{"compound": "Y6O6(CN2)2Te", "space_group": "P-3m1", "system": "H(i)", "method": "r2SCAN, against HSE06's band edges", "E_f(H_i⁺, EF = E_VBM) [eV]": 1.87}
{"compound": "Cu2MgGeSe4", "space_group": "I-42m", "system": "H(i)", "method": "r2SCAN+rVV10, against HSE06's band edges", "E_f(H_i⁺, EF = E_VBM) [eV]": 1.11}
{"compound": "RbKCu2Te2", "space_group": "P-3m1", "system": "H(i)", "method": "the study of a defect (r2SCAN, against HSE06's band edges)", "E_f(H_i⁺, EF = E_VBM) [eV]": 1.65}
{"compound": "Cd3Sn2TeI4Br4", "space_group": "P-3m1", "system": "H(i)", "method": "r2SCAN+rVV10, against HSE06's band edges", "E_f(H_i⁺, EF = E_VBM) [eV]": 2.11}
{"compound": "BaAgCuTe2", "space_group": "P4/nmm", "system": "H(i)", "method": "r2SCAN, against HSE06's band edges", "E_f(H_i⁺, EF = E_VBM) [eV]": 1.39}
{"compound": "Be12GeSi8B3C9N3", "space_group": "P31m", "system": "interstitial H", "method": "r2SCAN, against HSE06's band edges", "E_f(H_i⁺, EF = E_VBM) [eV]": 2.70}
{"compound": "MgHg3S4", "space_group": "P-43m", "system": "H(i)", "method": "r2SCAN+rVV10, against HSE06's band edges", "E_f(H_i⁺, EF = E_VBM) [eV]": -0.05}
{"compound": "Li2Cu2SiTe3Se", "space_group": "Cm", "system": "H(i)", "method": "r2SCAN, against HSE06's band edges", "E_f(H_i⁺, EF = E_VBM) [eV]": 1.16}